Calculated properties

initially bare Si(100), with buckled dimers (p(2×2)), after adsorbing 13.5 N per nm², 1.18 nm² cell by r²SCAN+rVV10 (remark: a rebuilt layer, which a real surface needn't reach; this method missed its lab check on level shifts) => highest occupied level of the slab's upper half (relative to vacuum) -5.08 eV, lowest unoccupied level of the slab's upper half (relative to vacuum) -3.62 eV
hydroxyl-terminated bixbyite Y<sub>2</sub>O<sub>3</sub>(111) (3.1 bridging OH nm⁻²) with an additional 0.5 HCl nm⁻² adsorbed, 1.94 nm² surface cell by HSE06//r²SCAN+rVV10 => highest occupied level of the slab's upper half (relative to vacuum) -6.11 eV, lowest unoccupied level of the slab's upper half (relative to vacuum) -1.11 eV
hydroxylated α-Al2O3(1-102), with 4.1 terminal OH and 4.1 bridging OH per nm², after replacing 8.2 OH per nm² by Br, 1.22 nm² surface cell by HSE06//r²SCAN+rVV10 (remark: a rebuilt layer, which a real surface needn't reach; the starting surface has a lower form) => highest occupied level of the slab's upper half (relative to vacuum) -7.89 eV, lowest unoccupied level of the slab's upper half (relative to vacuum) -2.57 eV
SrO-terminated tetragonal SrTiO<sub>3</sub> (001), originally clean, after adsorbing 2.5 HBr per square nanometre, 1.21 nm² surface cell by r²SCAN+rVV10 => highest occupied level of the slab's upper half (relative to vacuum) -7.09 eV, lowest unoccupied level of the slab's upper half (relative to vacuum) -4.58 eV
H-terminated Ge(110) (one H per top Ge atom) with 0.7 H per nm² replaced by Br, 1.36 nm² surface cell by HSE06//r²SCAN+rVV10 (remark: r2SCAN+rVV10 missed its lab check on level shifts) => highest occupied level of the slab's upper half (relative to vacuum) -4.84 eV, lowest unoccupied level of the slab's upper half (relative to vacuum) -3.43 eV
initially bare β-Si3N4(10-10), after adsorbing 9.1 H per nm², 1.32 nm² cell by r²SCAN+rVV10 (remark: a rebuilt layer, which a real surface needn't reach) => highest occupied level of the slab's upper half (relative to vacuum) -5.45 eV, lowest unoccupied level of the slab's upper half (relative to vacuum) -0.76 eV
initially bare anatase TiO2(001), after replacing 3.1 O per nm² by 2 Cl each, 1.28 nm² cell by HSE06//r²SCAN+rVV10 (remark: a rebuilt layer, which a real surface needn't reach; the starting surface has a lower form) => highest occupied level of the slab's upper half (relative to vacuum) -9.03 eV, lowest unoccupied level of the slab's upper half (relative to vacuum) -5.34 eV
(0001) surface of α-quartz SiO<sub>2</sub> at 9.7 F nm⁻², after substitution of 2.8 O nm⁻² by 2 F apiece, 1.44 nm² surface cell by HSE06//r²SCAN+rVV10 => highest occupied level of the slab's upper half (relative to vacuum) -10.58 eV, lowest unoccupied level of the slab's upper half (relative to vacuum) -1.89 eV